Bi2MnNiO6 (space group P21/c) by r²SCAN → largest single-site spin moment (m<sub>max</sub>) 2.750 Bohr magnetons
FePdNi<sub>6</sub> (space group P-6m2), neutral iron antisite on the nickel site (site 1 of 2), 24-atom supercell by HSE → largest single-site spin moment (m<sub>max</sub>) 3.488 Bohr magnetons